According to GGA-PBEsol, K$_3$W$_4$O$_{12}$ (Im$\bar{3}$m) (+1% [001] uniaxial strain) has a density of 7.335 g/cm³, a mean distance to the nearest neighbour of 2.072 Å, a shortest distance from O to its first shell of neighbours of 1.941 Å, a longest distance from O to its first shell of neighbours of 1.963 Å and a mean transverse strain of -0.133 %. At the GGA-PBEsol level, sinoite (Si$_2$N$_2$O) shows a calculated band gap of 4.9 eV. At the HSE06@PBE level, InGa$_5$P$_6$ (Cm) shows a calculated band gap of 1.8 eV. At the GGA-PBEsol level, HfCoNiSi$_2$ (I$\bar{4}$m2) shows a lattice constant a of 3.688 Å, a lattice constant c of 9.630 Å, a density of 8.933 g/cm³, a mean distance to the nearest neighbour of 2.356 Å, a shortest distance from Hf to its first shell of neighbours of 2.849 Å and a longest distance from Hf to its first shell of neighbours of 3.032 Å. At the PET-OMat-S (machine-learned potential) level, Fe$_3$Co$_2$Pt (P$\bar{3}$m1) (strained +1.12% in shear between [11$\bar{2}$0] and [0001]) shows an energy relative to the unstrained cell of 0.094 meV/atom and a shear stress of 0.267 GPa. At the WC level, Sn$_2$CGe (P$\bar{4}$m2) shows a density of states within about 0.2 eV of the Fermi level of 0.112 states/eV per atom. According to r²SCAN, CsNbWO$_6$ (Imma) ((100)-plane biaxial strain: +4.5%) has a volume of 17 Å³ per atom. At the GGA-PBEsol level, W shows a bulk modulus of 323 GPa. In the lab, it shows a bulk modulus of 323.2 GPa (298 K, isothermal). According to rVV10, In$_2$Al$_4$N$_3$Sb$_3$ (P3m1) has a volume of 20 Å³ per atom. At the revTPSS level, 4H-SiC (initialized in the P63mc phase) shows a calculated smallest direct gap of 3.187 eV. When SiC (3C, F-43m) is measured, the smallest direct gap is 5.8 eV (X5v-X1c critical point transition, assigned with band calculation, reflectivity). At the rVV10 level, ScB$_2$N$_3$ (C2/m) (using the AlB$_2$N$_3$ cell parameters) (remark: doubtful) shows a hole mass (harmonic mean over directions) of 1.981 m_e. According to PET-OMat-S+D3(BJ) (machine-learned potential), BeHgZn2Te4 (P-4m2) (Pmm2 ordering, 57% unlike pairs) has a volume of 28 Å³ per atom. At the GGA-PBEsol level, Na$_2$F$_3$ (R$\bar{3}$c) shows a calculated band gap of 0.0 eV. According to GGA-PBEsol, Ir$_2$Ni$_6$GeSi$_7$ (Pm) ((001)-plane biaxial strain: -1%) has a volume of 13 Å³ per atom. According to AM05, MoGa$_4$ (Immm) (pressure: 4 GPa) (remark: doubtful) has a density of states within about 0.2 eV of the Fermi level of 0.220 states/eV per atom. According to GGA-PBEsol, PbSnSSe (R3m) ((0001)-plane biaxial strain: -1.6%) has a strain normal to the (0001) plane of 1.728 %.